Calculated properties

SnGeSi2O8 (Pm) by rigid-ion Morse (force field) => max. Γ phonon freq. (computed cell) 968.7 cm^-1, energy relative to the composition-weighted average of SnSiO4 and GeSiO4 in their Pmn21 forms 14.85 meV/atom
Zn4Te3S (P-43m) by MACE-MPA-0 (machine-learned potential) => mean atomic volume 27.3 Å³ per atom
As4SeS5, nanosheet by revTPSS => CBM effective mass 0.79 mₑ
hafnium germanide Hf3Ge2 (P4/mbm), neutral point defect V(Ge), in the germanium-rich limit, using a cell of 30 atoms by PBEsol => ΔE_f 3.47 eV
Cd3SSeTe (P3m1), point defect P(Te) (site 1 of 2), dopant: P, 16.7% by PBEsol => unit-cell parameter a 4.292 Å, cell length c 21.32 Å, mean distance between the dopant and its 4 nearest neighbours 2.476 Å, volume change per atom -2.123 %
Hf3TiO8 (I-42m), neutral O vacancy (3-fold site), 24-atom cell by r2SCANh => theoretical max. energy gap near E_F 2.870 eV, theoretical E_LUMO − E_HOMO 1.372 eV
SnGe2O6 (C2/c) by vdW-DF-C09 => CBM effective mass 0.30 mₑ
lanthanum aluminum telluride LaAlTe3 (I-4m2) by LDA => theoretical bandgap energy 0.00 eV